Computed values

Q: What does DD-PBE0 give for F on O's site in amorphous In-Ga-Zn oxide (In:Ga:Zn = 1:4:1) (at an O site originally bonded to Ga at 1.82 Å, Ga at 2.03 Å, Ga at 2.18 Å, In at 2.34 Å) (remark: a learned potential made the glass; not checked against measurements; one site in one model)?
A: The O-vacancy filling reaction energy vs. ½F2 (q_empty = 0, q_filled = +1, E_F at CBM, favorable below zero) is -3.73 eV and the O-vacancy filling reaction energy vs. ½F2 (q_empty = +2, q_filled = +1, E_F at CBM, favorable below zero) is -5.29 eV.

Task: estimate the DD-PBE0 result for F on O's site in amorphous Ga-Zn oxide (Ga:Zn = 1:5) (at an O site originally bonded to Ga at 1.87 Å, Zn at 2.02 Å, Zn at 2.03 Å, Zn at 2.12 Å) (remark: a learned potential made the glass; not checked against measurements; one site in one model; includes a lasting rearrangement of the glass).
Answer: O-vacancy filling reaction energy vs. ½F2 (q_empty = 0, q_filled = +1, E_F at CBM, favorable below zero) -4.59 eV and O-vacancy filling reaction energy vs. ½F2 (q_empty = +2, q_filled = +1, E_F at CBM, favorable below zero) -5.52 eV

Q: What does r2SCAN meta-GGA give for chlorine substituting for oxygen in amorphous indium zinc oxide with In:Zn = 1:3 (in place of an O atom that was bonded to two Zn (1.92, 2.15 Å) and two In (2.17, 2.43 Å)) (remark: a learned potential made the glass; not checked against measurements; one site in one model; includes a lasting rearrangement of the glass)?
A: The O-vacancy filling reaction energy vs. ½Cl2 (q_empty = 0, q_filled = +1, E_F at CBM, favorable below zero) is -2.42 eV and the O-vacancy filling reaction energy vs. ½Cl2 (q_empty = +2, q_filled = +1, E_F at CBM, favorable below zero) is -1.89 eV.

Q: What does HSE06 (relaxed in HSE06) give for substitutional Cl at the O site in amorphous InGaZnO4 quenched at 270 K/ps (in place of an O atom that was bonded to two Zn (1.87, 1.98 Å) and two In (2.08, 2.22 Å)) (remark: a learned potential made the glass; not checked against measurements; one site in one model; includes a lasting rearrangement of the glass)?
A: The O-vacancy filling reaction energy vs. ½Cl2 (q_empty = 0, q_filled = +1, E_F at CBM, favorable below zero) is -2.79 eV and the O-vacancy filling reaction energy vs. ½Cl2 (q_empty = +2, q_filled = +1, E_F at CBM, favorable below zero) is -3.54 eV.

Q: What does HSE06 (relaxed in HSE06) give for N on O's site in amorphous Ga-Zn oxide (Ga:Zn = 2:1) (at an O site originally bonded to Ga at 1.80 Å, Ga at 1.84 Å, Zn at 2.13 Å) (remark: a learned potential made the glass; not checked against measurements, and a related check on crystals missed; one site in one model)?
A: The O-vacancy filling reaction energy vs. ½N2 (q_empty = 0, q_filled = -1, E_F at CBM, favorable below zero) is 0.04 eV and the O-vacancy filling reaction energy vs. ½N2 (q_empty = +2, q_filled = -1, E_F at CBM, favorable below zero) is -0.95 eV.